DFT results

- CdCrO3 (P-1, no. 2): DFT-HSE06 calculated Eg 1.96 eV